{"formula": "sinoite (Si₂N₂O)", "case": "vanadium substitutional on Si, charge -1, spin 1, about C1 symmetry, nucleus: V with 1 O at 1.81 Å and 3 N at 1.92 to 1.95 Å, part of the defect and with the most spin", "xc": "r2SCAN on HSE06 geometries", "Voronoi spin population of the atom [electrons]": 1.803}